DFT (r2SCAN) run on beryllium diphosphide (space group P21/c, #14) finished: reciprocal of the direction-averaged inverse hole effective mass = 0.427 m0
DFT-PBEsol run on Pb3CdTe4 (space group R-3m), +2.4% biaxial strain in the (0001) plane finished: reciprocal of the direction-averaged inverse hole effective mass = 0.215 m0, strain energy per atom = 6.683 meV/atom, average of the two in-plane principal stresses (tension taken as positive) = 1.378 GPa
DFT (r2SCAN) run on GaBiTe2 (space group R-3m, #166) (remark: doubtful: the gap is so narrow that the bands may be inverted) finished: reciprocal of the direction-averaged inverse hole effective mass = 0.054 m0
GLLB-SC run on Cd3GeS3Te (space group Amm2, #38), biaxially strained by -4.5% in the (001) plane, cell otherwise fixed finished: reciprocal of the direction-averaged inverse hole effective mass = 0.525 m0